{"formula": "monoclinic ZrO2", "case": "complex formed by the fluorine interstitial and a gallium dopant on a zirconium site, charge -1, spin 1/2, about C1 symmetry, nucleus: Zr with 8 O at 2.05 to 2.36 Å, 2.22 Å from the atom with the most spin", "xc": "r2SCAN on HSE06 geometries", "remark": "this charge is never the stable one", "⁹¹Zr quadrupole coupling constant C_Q [MHz]": 23.2, "spin-up minus spin-down electron count in the atom's Voronoi cell [electrons]": -0.014}
{"formula": "alpha-Al2O3", "case": "complex formed by a lanthanum dopant on an aluminum site and a calcium dopant on an aluminum site, lowest-energy configuration for each charge state", "xc": "r²SCAN", "remark": "not checked against measurements", "relaxation volume in charge state 0 [Å^3]": 28.5}